DFT results

Within r2SCAN+rVV10, a single Mo atom adsorbed on the Cu(100) surface at 1/4 ML C coverage (remark: this method missed its lab check on metal adatoms; the added element's arrangement is assumed; one such structure, met by chance) is found to have an adsorption energy relative to the gas-phase atom after incorporation into or restructuring of the surface of -4.413 eV.